DFT results

* ordered MoSe<sub>1.5</sub>Te<sub>0.5</sub> in Imm2, +3% biaxial strain in (010), no Poisson relaxation: r²SCAN+D3(BJ) reciprocal of the direction-averaged inverse hole effective mass 0.906 m0, total energy per atom referenced to zero strain 23.22 meV per atom, mean biaxial stress (tension positive) 5.555 GPa
* GeSi3O8 in C2/m, -0.75% biaxial strain in the (100) plane: GGA-PBEsol reciprocal of the direction-averaged inverse hole effective mass 1.264 m0, total energy per atom referenced to zero strain 1.676 meV per atom, mean biaxial stress (tension positive) -3.929 GPa
* HfSi<sub>2</sub>N<sub>4</sub> in R3m, -3% biaxial strain in (11-20), no Poisson relaxation: GGA-PBE reciprocal of the direction-averaged inverse hole effective mass 1.011 m0
* CaTi<sub>2</sub>GeO<sub>6</sub> in Fm-3m, pressurized to 3 GPa: GGA-PBEsol (remark: doubtful) reciprocal of the direction-averaged inverse hole effective mass 1.256 m0
* W<sub>4</sub>S<sub>3</sub>Se<sub>3</sub>Te<sub>2</sub> in P3m1: DFT-LDA reciprocal of the direction-averaged inverse hole effective mass 0.763 m0
* KNaMg<sub>2</sub>As<sub>2</sub> in P4mm, under biaxial strain of +1.5% in the (100) plane: GGA-PBEsol (remark: doubtful) reciprocal of the direction-averaged inverse hole effective mass 0.279 m0
* NaLiNb<sub>2</sub>O<sub>6</sub> in R3: WC reciprocal of the direction-averaged inverse hole effective mass 2.526 m0
* HfZrGe2O8 in I-4, +1% biaxial strain in the (001) plane: GGA-PBE (remark: doubtful) reciprocal of the direction-averaged inverse hole effective mass 4.945 m0